DFT results

vdW-DF-cx predicts that Ge<sub>2</sub>As<sub>2</sub>STe<sub>4</sub> [R3m] has a calculated minimum vertical band gap of 0.492 eV.
HSEsol predicts that ordered In<sub>0.2</sub>Ga<sub>0.2</sub>Al<sub>0.6</sub>As [R3m] (+0.75% (0001) biaxial strain) has a calculated minimum vertical band gap of 0.990 eV.